DFT (r2SCAN) gives rhombohedral B₂SbAs (space group R3m, No. 160) a lattice parameter along the a axis of 3.560 angstrom, a lattice parameter c of 34.88 angstrom, a mass per unit volume of 5.682 g/cc, a mean distance to the closest neighbouring atom of 2.131 angstrom and an average distance from B to its 4 nearest neighbors of 2.181 angstrom.